With HLE17, we obtain for AuCuF₆ (space group R3̄, #148) (sheared by +1.5% between the [0001] and [112̄0] axes) a calculated smallest direct gap of 0.397 eV.